With DFT-r2SCAN, we obtain for Zr3Os2Cd2 (space group I4/mmm, No. 139) a shear modulus G of 63 GPa and a Young modulus of 162 GPa. Calculations on Mg3MnO4 (space group Cmmm, No. 65) with r2SCAN+U yield a heat of formation of -2.76 eV atom⁻¹. With r2SCAN+U, we obtain for La4FeAl3O12 (space group R-3c, No. 167) a heat of formation of -3.48 eV atom⁻¹. With r2SCAN+rVV10, we obtain for HgZnSe2 (space group I-42d, No. 122) a shear modulus G of 20 GPa and a Young modulus of 54 GPa. With DFT-HSE06, we obtain for Bi2TiO5 (space group P21) a calculated direct band gap of 3.01 eV and a calculated band-gap energy (incl. SOC) of 2.58 eV. Calculations on TiNb2MoC4 (space group P21/m, No. 11) with DFT-r2SCAN yield a density of 7.29 g/cc, an E_compound − E_competing phases of 71 meV per atom, a cohesive energy per atom of 7.27 eV atom⁻¹ and a N(EF) of 0.34 per eV per atom. With r2SCAN+rVV10, we obtain for CdBeTe2 (space group P41212, No. 92) a heat of formation of -0.41 eV atom⁻¹. Calculations on Rh6Au2Zn6Te (space group P-4m2, No. 115) with DFT-r2SCAN yield a net magnetization of 0.00 Bohr magnetons per atom. With DFT-HSE06, we obtain for NbPo2 (space group P63/mmc, No. 194) a calculated direct band gap of 0.80 eV. Calculations on ZnNiBr4 (space group Cmcm, No. 63) with r2SCAN+rVV10 yield a shear modulus G of 18 GPa and a Young modulus of 47 GPa. With DFT-HSE06, we obtain for K2MgHfS4 (space group I-42m, No. 121) a calculated E_gap of 3.91 eV. Calculations on the (110) surface of RuTaO4 (space group I41md) with DFT-r2SCAN yield an E_vac − EF of 6.28 eV. With r2SCAN+rVV10, we obtain for CsTi15B24Sb6 (space group P-31m, No. 162) a calculated E_gap of 0.00 eV. Calculations on SrSnN2 (space group I-42d, No. 122) with HSE06 with spin-orbit coupling where it matters, averaged at 300 K, over all directions yield an average hole effective mass (HSE06) of 0.95 m_e. Calculations on Hg4Ti6Ta4O25 (space group P-1) (species: Hg, start: crystal) with r2SCAN+U (remark: the crystal is unstable) yield an energy to give off solid Hg of -1.59 eV per Hg atom. Calculations on the (331) surface of Li5IrPt4In6 (space group F-43m) with r2SCAN+rVV10 yield a surface energy of 1.06 J m-2. With r2SCAN+rVV10, we obtain for Ca3Pb4Se7 (space group R3, No. 146) a density of 6.41 g/cc, an E_compound − E_competing phases of 17 meV per atom and a cohesive energy per atom of 4.07 eV atom⁻¹. Calculations on MgSc2ZrTe6 (space group P-31m, No. 162) with r2SCAN+rVV10 yield a heat of formation of -1.22 eV atom⁻¹. Calculations on Ta3W2Au2 (space group I4/mmm, No. 139) with DFT-r2SCAN yield a bulk modulus B of 234 GPa. With DFT-r2SCAN, we obtain for Mn4AlB4 (space group Immm, No. 71) a shear modulus G of 152 GPa and a Young modulus of 345 GPa. With the study of a defect (r2SCAN, against HSE06's band edges, with one trapped carrier's self-interaction removed), we obtain for an interstitial Na atom in yttrium oxide fluoride (YOF) (space group Pnma, No. 62) a defect formation energy at mid-gap under the most favorable growth conditions of 2.44 eV and a mid-gap formation enthalpy ΔHf of the Na interstitial (Δμ_Na = 0 relative to the element) of 2.44 eV. With DFT-r2SCAN, we obtain for the Hf3Zr2N4(201) surface (space group C2/m, No. 12) an E_vac − EF of 3.09 eV. With DFT-r2SCAN, we obtain for the (111) surface of Sc6Ta2C7 (space group C2/m) a surface energy of 1.81 J m-2. With DFT-HSE06, we obtain for CaMgHf2O6 (space group Pmc21) a calculated E_gap of 6.31 eV. Calculations on In3GaO6 (space group Pmmn, No. 59) with DFT-r2SCAN yield a density of 6.82 g/cc, an E_compound − E_competing phases of 44 meV per atom and a cohesive energy per atom of 4.57 eV atom⁻¹. With DFT-r2SCAN, we obtain for Mn2Co6Al7Pb (space group P4/nmm, No. 129) a density of 6.74 g/cc, an E_compound − E_competing phases of 68 meV per atom, a cohesive energy per atom of 4.31 eV atom⁻¹ and a N(EF) of 0.33 per eV per atom. Calculations on Ti7MoN8 (space group P4/mmm, No. 123) with DFT-r2SCAN yield a shear modulus G of 175 GPa and a Young modulus of 439 GPa. With r2SCAN+rVV10, we obtain for IrBiSb (space group P21/c, No. 14) a net magnetization of 0.00 Bohr magnetons per atom. Calculations on Ga2S3 (space group P321) with vdW-DF3-opt2 yield a net magnetization of 0.00 Bohr magnetons per atom. With DFT-r2SCAN, we obtain for the TbGa3(10-10) surface (space group P63/mmc, No. 194) a surface energy of 1.03 J m-2. Calculations on Cs2AgSbBr6 double perovskite (space group Fm-3m) with r2SCAN+rVV10 yield a bulk modulus B of 28 GPa. With DFT-r2SCAN, we obtain for ilmenite-type CuVO3 (space group R-3, No. 148) a bulk modulus B of 168 GPa.